crystal; space group; system; functional; remark; result
cubic perovskite lead titanate; -; started as Pmmm; HSEsol; -; computed smallest direct gap 2.660 eV
rhombohedral AgCu2Sn; R3m, no. 160; -; PBE; -; density of states within about 0.2 eV of the Fermi level 0.219 states/eV per atom
monoclinic GeSiN2O; Cm, no. 8; -2.25% biaxial strain in the (100) plane; GW (G0W0@PBEsol); -; computed smallest direct gap 6.492 eV
1T-platinum diselenide; P-3m1, no. 164; +2.4% biaxial strain in the (0001) plane; vdW-DF-C09; -; lowest optical phonon at the zone centre (negative if imaginary) 151.4 cm⁻¹
HfS2; -; sheet, +2% uniaxial strain along a shortest lattice vector; PBE; -; electron affinity 5.05 eV
KRbAu2; Fm-3m; -1.6% biaxial strain in the (001) plane; PBE; without LO-TO splitting; top optical phonon 98 cm⁻¹
GaAl4P5; R3m; -; PBE; -; mean electron mass 0.34 electron masses
hexagonal WMo3S8; P-6m2, no. 187; +1% biaxial strain in the (0001) plane; PBE; doubtful; mean electron mass 0.64 electron masses